{"formula": "zirconium indium nitride (Zr4InN3)", "sg": "P63/mmc", "case": "V_{N}^× center (site 1 of 2), vs. pure elements, 48 atoms/cell", "xc": "BEEF-vdW", "remark": "doubtful: it includes the strain energy of another functional's geometry", "E_form [eV]": 3.27}